gas-phase reaction WF5(NHMe) → WF5 + NHMe / r²SCAN-D4//PBE0-D3(BJ) (remark: not checked against measurements) / ΔH_diss(298 K) of the bond 332.5 kJ/mol
gas-phase dissociative ionization e⁻ + Co(MeCp)H → CoH + MeCp⁺ + 2 e⁻ / PBE0-D3(BJ)//ωB97X-D3(BJ) (remark: not checked against measurements; a ground state's spin is unsure) / thermochemical threshold at 0 K 11.08 eV
C dangling bond (backed by three C, a C on a Si site of the top layer) with P in place of the C near the interface of SiO2 on the polar faces of 4H-SiC (model 4), 1.1 Å into the 4H-SiC from its (0001) silicon-face interface with SiO2 (interface 1) / HISS (remark: one site in one model; not checked against measurements) / passivation reaction energy (negative if exothermic) exchanging atoms with black P and graphite (Fermi level at mid-gap of 4H-SiC) -2.99 eV
single Ru adatom on a clean TiN(111) slab terminated by Ti / r²SCAN+rVV10 (remark: this method missed its lab check on barriers; the program warned about an electronic state; the slab's magnetism may be an artefact) / minimum activation energy for surface diffusion by hopping 0.306 eV
an O vacancy near the interface of amorphous HfO2 on amorphous InGa3Zn2O8, 0.2 Å into the amorphous HfO2 from interface 1 / TASK (remark: one site in one model; one charge is only metastable; includes a wider rearrangement of the stack; a lower structure may be missing; the same calculation in HSE06 missed its lab check) / +2/0 CTL referenced to the VBM of amorphous InGa3Zn2O8 3.31 eV
B-O bond-breaking reaction of water with the borosilicate glass model B(OH)2-OSi(OH)3 in aqueous solution (aided by NH3), 3 extra explicit H2O, [etchant] = 1 M, associative pathway / LC-ωPBE-D3(BJ)/SMD//B3LYP-D4 (remark: this method missed its lab check; the change with temperature is unreliable) / decadic logarithm of the Eyring–Polanyi rate per bond in s⁻¹ at 80 °C with etchant at 1 mol dm⁻³ 4.8
Cr–I pair (neutral atoms, isolated), energies in the center-of-mass system, classical scattering by the repulsive branch of the lowest state identified / scalar-relativistic ωB97M-V (remark: not checked against measurements) / momentum-transfer cross section at 100 eV 4.71 Å² / momentum-transfer cross section at 300 eV 2.89 Å² / momentum-transfer cross section at 1000 eV 1.50 Å² / momentum-transfer cross section at 3000 eV 0.778 Å²
otherwise H-covered Si(001)-2×1, reaction SiH2CH3* + H* → SiH2* + CH4(g) (elimination from an adsorbed fragment; the group's CH3 leaves with the other site's H) at neighbouring atoms of two dimers in one row (Ge-SiH2CH3 and Ge-H), 2.36 nm² cell / transition-state theory on r²SCAN+rVV10 (remark: not checked against measurements) / log₁₀ of the first-order rate constant for barrier crossing at 400 °C, in s⁻¹ -6.0 / log₁₀ of the first-order rate constant for barrier crossing at 600 °C, in s⁻¹ -1.7 / log₁₀ of the first-order rate constant for barrier crossing at 800 °C, in s⁻¹ 1.0 / log₁₀ of the first-order rate constant for barrier crossing at 1000 °C, in s⁻¹ 2.8
amorphous form of InGaZnO4, In atom (bonded to 5 O; 3.49 Å from the defect) at interstitial H (charge +1; as a hydroxyl; nearest metals Ga at 2.3 Å, In at 2.7 Å, In at 2.8 Å, Ga at 2.8 Å and In at 3.0 Å) / r²SCAN (remark: not checked against measurements; a learned potential made the glass; without the cell's charged background, about 0.2 eV higher per unit of positive charge; with the core hole its sign may differ) / initial-state ΔBE(In 1s) vs. the In mean in the defect-free film 0.34 eV / In 1s binding energy shift in the initial-state approximation, relative to the same atom without the defect 0.09 eV
hydroxylated rutile SnO2(110), with 4.7 terminal OH and 4.7 bridging OH per nm², after adsorbing 3.1 HCl per nm², 1.29 nm² surface cell / r²SCAN+rVV10 (remark: sensitive to the slab's thickness) / q_O from Bader analysis before modification, averaged over surface O that will bond to 1 added H -1.24 e / mean QTAIM (Bader) atomic charge of surface O in the modified surface, 1 added H attached -1.25 e
clean Cu(100) single-crystal surface, ordered monolayer of the phosphonic acid C12H27O3P (R-PO(OH)2 → RPO3* + H2, R = dodecyl) / r²SCAN+rVV10 on rev-vdW-DF2 geometries (remark: not checked against measurements; a small difference, which magnifies errors) / energy change per molecule added on taking the packing density from 3.94 to 4.51 per nm² (negative if energy is released) -0.4 eV / energy change per molecule added on taking the packing density from 4.51 to 5.26 per nm² (negative if energy is released) 2.0 eV
Cl–Mo pair (neutral atoms, isolated), most stable electronic state found, E = 0 for the dissociated atoms / scalar-relativistic LDA (remark: not checked against measurements) / pair interaction energy at an interatomic distance of 2 Å -3.991 eV